Calculated properties

| formula | space group | system | theory | remark | result |
|---|---|---|---|---|---|
| CuAl2O3(OH) | Cm | - | DFT-HSE06 | - | computed minimum direct energy gap 4.41 eV |
| Mg2MnN2 | Ibam | - | r2SCAN+rVV10 | - | magnetic moment 0.00 μB per atom |
| K2PtC2 | P-3m1 | (11-20) face | DFT-r2SCAN | - | surface energy per unit area 0.41 J/m2 |
| Ti4CN3 | Pm-3m | neutral vacancy on the N sublattice, N-rich | DFT-r2SCAN | - | ΔE_f 3.11 eV |
| Cs2BeAlTiO4(AsO4) | Pc | - | DFT-HSE06 | - | volume per atom 16.9 Å³/atom |
| Na3SbO | Cm | - | DFT-HSE06 | - | computed minimum direct energy gap 1.35 eV; computed E_gap with SO coupling 1.25 eV |
| ordered Sr0.5Ca2.5GeSe2S2 | Cm | - | r2SCAN+rVV10 | - | volume per atom 25.0 Å³/atom |
| Li6WO6 | R-3 | - | DFT-PBEsol | - | shear elastic modulus 45 GPa; elastic modulus 112 GPa |
| Y2Os3Si5 | P4/mnc | - | DFT-r2SCAN | - | volume per atom 16.2 Å³/atom |
| Sr3Ge4Se | I4/mcm | - | DFT-HSE06 | - | computed bandgap energy 0.94 eV |
| Ba3InAs3 | Pnma | (001) surface | DFT-r2SCAN | - | surface energy per unit area 0.39 J/m2 |
| AlMoO3 | R-3 | - | r2SCAN+U | - | volume per atom 10.2 Å³/atom |
| Li2Mg2Hg3Al2S9 | P1 | - | r2SCAN+rVV10 | - | formation enthalpy -1.07 eV/atom |
| Li2Mg5In2O9 | Cm | - | r2SCAN+rVV10 | - | shear elastic modulus 108 GPa; elastic modulus 264 GPa |
| AgCo3O6 | Cmcm | - | DFT-r2SCAN | - | volumetric mass density 5.14 g/cm³; energy relative to competing phases 65 meV atom⁻¹; cohesive energy (E_coh) 4.42 eV/atom; electronic density of states at the Fermi level N(E_F) 0.53 per eV per atom |
| Y2UN3 | Immm | - | DFT-r2SCAN | - | volume per atom 14.7 Å³/atom |
| SnF3 | R-3 | - | a fit to the RPA's screening (on r2SCAN's bands) | - | inverse screening radius 1.26 Å⁻¹ |
| KTlBa5Nb8O26 | Cm | - | DFT-r2SCAN | - | volumetric mass density 5.38 g/cm³; energy relative to competing phases 46 meV atom⁻¹; cohesive energy (E_coh) 6.35 eV/atom |
| NaBi3Se5 | C2/m | - | r2SCAN+rVV10 | - | shear elastic modulus 19 GPa; elastic modulus 49 GPa |
| Ca2Fe9Al8 | R-3m | (10-11) face | RPBE | on (10−11), next to Ca and Fe | RPBE dissociative adsorption energy of N2 (adjacent fragments) -1.24 eV |
| TaNb2N3 | P-6m2 | temperature: 300, doping: 20 | r2SCAN with spin-orbit coupling | - | electron m*_cond at n = 10²⁰ cm⁻³ and 300 K 0.55 m0; transport effective mass of holes for p = 10²⁰ cm⁻³ at 300 K 0.39 m0 |
| Sc4Hg2C3 | P-3m1 | no spin | DFT-r2SCAN | - | volumetric mass density 6.90 g/cm³; cohesive energy (E_coh) 4.93 eV/atom; electronic density of states at the Fermi level N(E_F) 0.428 per eV per atom |
| Mg3HgAl4Se10 | C2 | - | DFT-r2SCAN | - | volume per atom 26.0 Å³/atom |
| CuBe2GaTe4 | I-42m | - | an optimally tuned hybrid with spin-orbit coupling | - | computed bandgap energy 1.51 eV |